Calculated properties

Zn$_{4}$SeS$_{3}$ [P$\bar{4}$3m], W in an interstitial position, alloy with an ordered atomic arrangement by DD-RSH-CAM (remark: a lower state may be missing; this method missed its lab check) → most positive stable charge 3 e, lowest thermodynamically stable charge state -1 e